Computed values

| crystal | symmetry | system | theory | computed Eg^dir [eV] |
|---|---|---|---|---|
| half-Heusler ScPdBi | F4̄3m | - | HSE06 hybrid DFT | 0.576 |
| LaCdAsO | P4/nmm | keeping the LaZnAsO lattice | DD-RSH-CAM | 2.195 |